gas-phase conversion of Al(C₂H₅)₃ to Al(C₂H₅)₂I via protonolysis by HI with release of C₂H₆ by ωB97X-D3(BJ) -> Al-C distance (reacting bond in the first reactant) 1.96 Å, Al-C Mayer bond order (reacting bond in the first reactant) 1.03, Hirshfeld charge on the Al in the first reactant 0.57 e, H-I distance (reacting bond in the second reactant) 1.61 Å, H-I Mayer bond order (reacting bond in the second reactant) 0.99
gaseous AlMe2(AsH3)⁺, singlet, cation of: (arsine)dimethylaluminium by ωB97X-D3(BJ) -> Al-C distance (center to ligand) 1.917 Å, Al-As distance 2.563 Å, smallest As-Al-C angle 107 degrees, largest As-Al-C angle 108 degrees, C-Al-C angle 144 degrees
reactant complex of the gas-phase ligand exchange RhCp(CO)2 + AlH3 → RhH(CO)2 + AlH2Cp, singlet spin state by ωB97X-D3(BJ) -> Al-C distance (bond that the reaction forms) 3.14 Å, Al-C Mayer bond order (bond that the reaction forms) 0.06
the reactant complex of the gas-phase protolysis Al(CH3)3 + (CH3)3CNH2 → Al((CH3)3CNH)(CH3)2 + CH4, singlet by ωB97X-D3(BJ) -> Al-C distance (bond that the reaction breaks) 1.98 Å, Al-C Mayer bond order (bond that the reaction breaks) 1.02, H-N distance (bond that the reaction breaks) 1.02 Å, H-N Mayer bond order (bond that the reaction breaks) 0.95, Al-N distance (bond that the reaction forms) 2.08 Å, Al-N Mayer bond order (bond that the reaction forms) 0.47
intermediate of the gas-phase ligand exchange Ir(MeCp)(chd) + AlCl3 → Ir(chd)Cl + Al(MeCp)Cl2, singlet, with both the old and the new bonds; chd: 1,3-cyclohexadiene by ωB97X-D3(BJ) -> Al-C distance (bond that the reaction forms) 1.99 Å, Al-C Mayer bond order (bond that the reaction forms) 1.04
gaseous AlMe2(SiCl3), name: dimethyl(trichlorosilyl)aluminium by ωB97X-D3(BJ) -> Al-C distance (center to ligand) 1.943 Å, Al-Si distance 2.443 Å, C-Al-C angle 128 degrees, smallest C-Al-Si angle 116 degrees, largest C-Al-Si angle 117 degrees
gaseous AlCp, name: (cyclopentadienyl)aluminium by ωB97X-D3(BJ) -> Al-C distance (center to ligand) 2.333 Å
the reactant complex of the gas-phase protolysis Al(C2H5)3 + N2H4 → Al(NH2NH)(C2H5)2 + C2H6, singlet by ωB97X-D3(BJ) -> Al-C distance (bond that the reaction breaks) 1.99 Å, Al-C Mayer bond order (bond that the reaction breaks) 0.98, H-N distance (bond that the reaction breaks) 1.01 Å, H-N Mayer bond order (bond that the reaction breaks) 0.98, Al-N distance (bond that the reaction forms) 2.08 Å, Al-N Mayer bond order (bond that the reaction forms) 0.53